hybrid DFT (HSE06) run on LaCrMoO6 [P-31c, trigonal] finished: largest sphere-integrated Cr moment magnitude = 2.43 μB
hybrid DFT (HSE06) run on Cs4U3Si4O17 [Cm, monoclinic] finished: largest sphere-integrated U moment magnitude = 1.67 μB
hybrid DFT (HSE06) run on NaLi2Fe(CO3)(PO4) [P2_1, monoclinic] finished: largest sphere-integrated Fe moment magnitude = 3.47 μB
hybrid DFT (HSE06) run on K2MnCl4·2H2O [I-42m, tetragonal] finished: largest sphere-integrated Mn moment magnitude = 4.27 μB